{"compound": "tetragonal Pb5SeTe4", "space_group": "#139", "method": "revTPSS", "remark": "doubtful: it includes the strain energy of another functional's geometry", "formation energy [eV/atom]": -0.42}
{"compound": "orthorhombic TaMoN2", "space_group": "#44", "method": "PBE", "formation energy [eV/atom]": -0.76}
{"compound": "baddeleyite-type HfO2", "method": "LDA", "remark": "doubtful: it includes the strain energy of another functional's geometry", "formation energy [eV/atom]": -3.98, "experimental value": "formation enthalpy = -1144.7 kJ/mol (monoclinic, 298 K)"}
{"compound": "Na3Ba2VO6", "space_group": "Fddd", "method": "PBE+U", "formation energy [eV/atom]": -2.34}
{"compound": "rhombohedral Li4Fe3CoO8", "space_group": "#166", "method": "vdW-DF-C09", "remark": "doubtful: it includes the strain energy of another functional's geometry", "formation energy [eV/atom]": -1.73}
{"compound": "Lu4NiCd", "space_group": "F-43m", "method": "BLYP", "remark": "doubtful: it includes the strain energy of another functional's geometry", "formation energy [eV/atom]": -0.30}
{"compound": "trigonal Cd2SeTe", "space_group": "#156", "method": "PET-OMat-S (machine-learned potential)", "formation energy [eV/atom]": -0.53}
{"compound": "Li3PS2Se2", "space_group": "P-42m", "system": "Cmm2 order with 57% unlike pairs", "method": "PBE", "remark": "doubtful: the cells may differ in a second way, such as a distortion that only some of them made, so their differences needn't come from the stated change", "formation energy [eV/atom]": -0.85}
{"compound": "rhombohedral CuAg3O2", "space_group": "#166", "method": "r2SCAN+D3(BJ)-ATM", "formation energy [eV/atom]": -0.24}
{"compound": "trigonal ScIn2BN4", "space_group": "#156", "method": "LDA", "formation energy [eV/atom]": -0.50}
{"compound": "tetragonal Cr4Pd4Ga2Si5", "space_group": "#139", "method": "PBE", "formation energy [eV/atom]": -0.15}
{"compound": "HfTiGe2", "space_group": "Pmma", "method": "PBE", "remark": "doubtful: it includes the strain energy of another functional's geometry", "formation energy [eV/atom]": -0.43}
{"compound": "BaPbH4", "space_group": "P-6m2", "method": "PET-OMat-S (machine-learned potential)", "formation energy [eV/atom]": 0.02}
{"compound": "tetragonal SiGeO4", "space_group": "#115", "method": "PBE", "remark": "doubtful: it includes the strain energy of another functional's geometry", "formation energy [eV/atom]": -1.97}
{"compound": "monoclinic InGaAl2S6", "space_group": "#8", "method": "PBE", "remark": "doubtful: it includes the strain energy of another functional's geometry", "formation energy [eV/atom]": -0.77}
{"compound": "orthorhombic BaSr2Ta3O9", "space_group": "#65", "method": "MACE-MPA-0 (machine-learned potential)", "formation energy [eV/atom]": -3.01}
{"compound": "trigonal GaAlN2", "space_group": "#156", "system": "P3m1 order with 38% unlike pairs", "method": "RPBE+D3", "remark": "doubtful: it includes the strain energy of another functional's geometry", "formation energy [eV/atom]": -0.82}
{"compound": "orthorhombic FeCoAu", "space_group": "#25", "method": "PBEsol", "formation energy [eV/atom]": 0.15}
{"compound": "BiTaO4", "space_group": "Cmmm", "method": "r²SCAN", "formation energy [eV/atom]": -2.27}
{"compound": "Y2HfTiO7", "space_group": "Cm", "method": "LAK", "remark": "doubtful: it includes the strain energy of another functional's geometry", "formation energy [eV/atom]": -3.78}
{"compound": "NaCa4AsO3", "space_group": "P-6m2", "method": "revTPSS", "remark": "doubtful: it includes the strain energy of another functional's geometry", "formation energy [eV/atom]": -1.87}
{"compound": "cubic Ti4Co7Si6", "space_group": "#229", "method": "PBE", "remark": "doubtful: it includes the strain energy of another functional's geometry", "formation energy [eV/atom]": -0.68}
{"compound": "rhombohedral InGa4As5", "space_group": "#160", "method": "PET-OMat-S (machine-learned potential)", "formation energy [eV/atom]": -0.29}
{"compound": "cubic La12Co6Pb", "space_group": "#204", "method": "PBE", "formation energy [eV/atom]": -0.19}
{"compound": "K2Br3", "space_group": "R-3c", "method": "r²SCAN", "remark": "doubtful: it includes the strain energy of another functional's geometry", "formation energy [eV/atom]": -1.46}
{"compound": "orthorhombic HfTiSi4", "space_group": "#22", "method": "SCAN", "remark": "doubtful: it includes the strain energy of another functional's geometry", "formation energy [eV/atom]": -0.47}
{"compound": "hexagonal CaMg14Ta", "space_group": "#187", "method": "LDA", "formation energy [eV/atom]": 0.12}
{"compound": "monoclinic ZrSiO4", "space_group": "#11", "method": "PBEsol", "formation energy [eV/atom]": -3.06, "experimental value": "ZrSiO4 (zircon, I41/amd): formation enthalpy = -2033.4 kJ/mol"}
{"compound": "CuPt-ordered InGaSb2", "method": "RPBE", "formation energy [eV/atom]": -0.15}
{"compound": "Sb2O3", "system": "atomically thin sheet", "method": "PBEsol", "formation energy [eV/atom]": -1.34}
{"compound": "InBNP", "space_group": "P-6m2", "method": "PET-OMAD-S+D3(BJ) (machine-learned potential)", "remark": "doubtful: it relaxed to a cell whose proportions differ from the given one's by over 8%", "formation energy [eV/atom]": 0.39}
{"compound": "orthorhombic SrCaCr2O5", "space_group": "#47", "method": "PBEsol", "remark": "not the ground state", "formation energy [eV/atom]": -2.36}